Computed values

GFN1-xTB (tight binding) run on NbMo3Se8 (Pmm2), S substituting for Se (site 3 of 4), 1 in 16 finished: density of states within about 0.4 eV of the Fermi level = 0.308 states/eV per atom
GGA-PBEsol run on cubic cerium arsenide (Fm-3m, cubic) finished: density of states within about 0.4 eV of the Fermi level = 4.061 states/eV per atom, spin polarisation near the Fermi level = 51.29 %, largest spin moment on one atom = 0.518 μB [lab value: ordered moment 0.68 μB (for Ce, at T = 0)]